Calculated properties

| Formula | Space group | Functional | Remark | Total magnetic moment per atom [μB/atom] |
|---|---|---|---|---|
| MnBe₃ | P4/mmm | r²SCAN | - | 0.0 |
| Hf2Ni21B6 | Fm-3m | GGA-PBEsol | - | 0.0 |
| tetragonal sodium thioantimonate | P4̄2₁c | r2SCAN+rVV10 | - | 0.0 |
| UHfN₂ | I4₁/amd | r²SCAN | the magnetic order is undecided | 0.4 |
| MnIr₃Al₄ | Pmmm | r²SCAN | - | 0.4 |
| ordered Ga₀.₁₂₅Al₀.₈₇₅N | Cm | r²SCAN | - | 0.0 |
| ErPdP | Pnma | r²SCAN | 4f moments left out | 0.0 |
| TiNbC2 | C2/m | r²SCAN | - | 0.0 |